1. Zn<sub>4</sub>S<sub>3</sub>Se (#6), under uniaxial strain of +1.5% in the [001] direction, other dimensions fixed: mBJ CBM effective mass 0.25 m_e
2. ZrSnC<sub>2</sub> (zirconium tin carbide) (#115): r2SCAN CBM effective mass 0.32 m_e
3. WMoTe4 (P-3m1), +2% biaxial strain in the (0001) plane, other dimensions held: rev-vdW-DF2 CBM effective mass 0.78 m_e
4. LaScO<sub>3</sub> (lanthanum scandium oxide) (#156), at 4 GPa: PBEsol CBM effective mass 1.03 m_e
5. GeZrO<sub>4</sub> (#65): r2SCAN CBM effective mass 0.40 m_e
6. CdHgI<sub>4</sub> (cadmium mercury iodide) (#115): r²SCAN+D3(BJ) CBM effective mass 0.26 m_e
7. CdZn2In2O6 (R3m): PBEsol CBM effective mass 0.10 m_e
8. Ag<sub>2</sub>GaAlS<sub>4</sub> (silver gallium aluminum sulfide) (#39): PBE CBM effective mass 0.15 m_e